DFT results

triclinic Cs1 O8 Pd1 S2 (P-1, No. 2) by r2SCAN => cell volume per atom 15.8 Å³/atom